## tetragonal HfFeNiSi2 in I-4m2, #119, uniaxial strain ε = -0.8% along [001]
HSE06 results
electronic density of states near the Fermi level (within about 0.2 eV): 0.296 states/eV per atom
strain energy Es: 0.716 meV atom⁻¹
tension-positive uniaxial stress: -2.285 GPa

## Zr4AgCu in Cmmm
HSE06 results
electronic density of states near the Fermi level (within about 0.2 eV): 0.471 states/eV per atom

## orthorhombic MoCoRh5Ge in Pmmm, #47
HSE06 results
electronic density of states near the Fermi level (within about 0.2 eV): 0.421 states/eV per atom

## trigonal HfPt2Se6 in P-3m1, #164, at p = 8 GPa
r²SCAN+D3(BJ) results
electronic density of states near the Fermi level (within about 0.2 eV): 0.123 states/eV per atom

## tetragonal Gd2BiO2 in I4/mmm, #139, uniaxial strain ∥ [001]: +1%, transverse dimensions constant
r2SCAN results
electronic density of states near the Fermi level (within about 0.2 eV): 0.127 states/eV per atom
spin polarisation near the Fermi level: -3.38 %
max. atomic spin moment ms: 6.915 μB
strain energy Es: 0.698 meV atom⁻¹
tension-positive uniaxial stress: 1.092 GPa

## rhombohedral InB4P5 in R3m, #160
PBEsol results
electronic density of states near the Fermi level (within about 0.2 eV): 0.162 states/eV per atom

## tetragonal TaRu5Si4 in P4/mmm, #123, biaxially strained by -1.5% in the (110) plane
GAM results
electronic density of states near the Fermi level (within about 0.2 eV): 0.339 states/eV per atom
mean in-plane stress σ∥ (positive = tensile): -8.085 GPa

## hexagonal ordered Ti2Se0.5S0.5 in P-6m2, #187
revTPSS results
remark: doubtful: the average over energy may be far from the value at the Fermi level itself, and can even change the other way
electronic density of states near the Fermi level (within about 0.2 eV): 0.607 states/eV per atom

## hexagonal NiSn in P6_3/mmc, #194, lattice fixed to that of AuSn
LDA (VWN) results
electronic density of states near the Fermi level (within about 0.2 eV): 0.830 states/eV per atom
mean Fermi speed: 4.946 10⁵ m/s
max. atomic spin moment ms: 0.000 μB

## tetragonal ZrPt5Sb in P4/mmm, #123
rev-vdW-DF2 results
electronic density of states near the Fermi level (within about 0.2 eV): 0.518 states/eV per atom

## cubic Hf2Ru6C in Fm-3m, #225
OFR2 results
electronic density of states near the Fermi level (within about 0.2 eV): 0.949 states/eV per atom

## tetragonal HfTi2Ag3 in P4/mmm, #123
LDA results
electronic density of states near the Fermi level (within about 0.2 eV): 1.223 states/eV per atom

## tetragonal NiAgSn in I4/mmm, #139
vdW-DF3-opt1 results
electronic density of states near the Fermi level (within about 0.2 eV): 0.642 states/eV per atom

## LaRuP in P63/mmc
WC results
remark: doubtful: the average over energy may be far from the value at the Fermi level itself, and can even change the other way
electronic density of states near the Fermi level (within about 0.2 eV): 0.906 states/eV per atom

## orthorhombic PdTe2 in Pnnm, #58, lattice fixed to that of NiTe2
r2SCAN results
electronic density of states near the Fermi level (within about 0.2 eV): 0.502 states/eV per atom

## rhombohedral In4NP2As in R3m, #160, at p = 2 GPa
LDA results
electronic density of states near the Fermi level (within about 0.2 eV): 0.083 states/eV per atom

## cubic AuInGe in F-43m, #216
LDA results
electronic density of states near the Fermi level (within about 0.2 eV): 0.354 states/eV per atom
mean Fermi speed: 9.254 10⁵ m/s

## monoclinic PdAl3 in P2_1/m, #11
LDA results
electronic density of states near the Fermi level (within about 0.2 eV): 0.293 states/eV per atom

## cubic ScHfAu2 in Fm-3m, #225
vdW-DF3-opt2 results
electronic density of states near the Fermi level (within about 0.2 eV): 0.985 states/eV per atom
mean Fermi speed: 4.042 10⁵ m/s

## rhombohedral TaNb2B6 in R-3m, #166
HISS+SOC results
electronic density of states near the Fermi level (within about 0.2 eV): 0.274 states/eV per atom

## orthorhombic VMo in Cmmm, #65
PBEsol results
electronic density of states near the Fermi level (within about 0.2 eV): 0.854 states/eV per atom
mean Fermi speed: 5.334 10⁵ m/s
polycrystalline shear modulus in the Voigt-Reuss-Hill approximation: 83.26 GPa
polycrystalline Young's modulus (Hill): 224.0 GPa
Hill-averaged Poisson ratio: 0.345
polycrystalline longitudinal elastic wave velocity vl: 6.386 km/s

## trigonal SiGe4C in P3m1, #156, uniaxial strain ∥ [1-100]: +2.25%, transverse dimensions constant
GFN1-xTB (tight binding) results
electronic density of states near the Fermi level (within about 0.2 eV): 0.123 states/eV per atom
strain energy Es: 2.919 meV atom⁻¹
tension-positive uniaxial stress: 1.890 GPa

## monoclinic CaAu2Sn2 in P2_1/m, #11
TPSS results
remark: doubtful
electronic density of states near the Fermi level (within about 0.2 eV): 0.322 states/eV per atom

## trigonal ordered ZrSSe0.5Te0.5 in P3m1, #156, biaxially strained by +0.5% in the (0001) plane
r2SCAN results
electronic density of states near the Fermi level (within about 0.2 eV): 0.227 states/eV per atom